First-principles data

| Compound | Space group | System | Theory | Remark | Result |
|---|---|---|---|---|---|
| Sb6S2Te7(100) | C2/m, no. 12 | 8.3 Å thin film | HSE12 | - | conduction band minimum below the vacuum level 3.8 eV |
| NdTe | - | (001)-cut slab, roughly 10 Å in thickness, outermost Nd sites occupied by La | PBEsol+U | - | work function 2.8 eV |
| BaHOCl | Pnma | (010) surface, 4.8 Å film | DFT-PBEsol | - | IP 6.0 eV |
| SnI2O6F2 | - | ultrathin sheet | r²SCAN+rVV10 | - | IP 7.6 eV |
| La3B4 | Immm, no. 71 | - | DFT-PBEsol | - | minimum optical phonon frequency ω_min at the Γ point (imaginary modes negative) 58.80 cm-1 |
| NaYP2S6 | P-1 | neutral P vacancy (site 1 of 2), 40-atom cell | r²SCAN50 | - | calculated width of the largest electronic gap close to EF 4.047 eV; calculated E_LUMO − E_HOMO 4.047 eV; total spin moment per cell 1 μ_B; largest atomic spin magnetic moment 0.266 μ_B |
| ScNiP(001) | Pnma, no. 62 | 3.5 Å thin film | TASK | - | calculated band gap 0.0 eV |
| Ni3Ag3Sn2(11-20) | R-3m, no. 166 | 8.7 Å thin film | DFT-r2SCAN | - | mean distance to the closest neighbouring atom 2.580 angstrom; film thickness t from the outermost nuclear positions 7.208 angstrom; minimum distance between any two atoms 2.464 angstrom |
| Ti3RuPd4 | P4/mmm | (110) surface, 4.5 Å film | DFT-r2SCAN | - | surface energy 1.8 J m⁻² |
| ZnAlSiN3 | P1, no. 1 | B substituting for Al, 1 out of 6 | DFT-HSE06 | doubtful: it includes the strain energy of another functional's geometry | substitution energy 2.1 eV |
| CuAsSe2 | Pnma | sheet, 2 layers | rVV10 | - | cleavage energy 0.7 J m⁻² |
| LaY5Ni4Au4 | P1, no. 1 | - | MACE-MPA-0 (machine-learned potential) | - | compression modulus 76 GPa |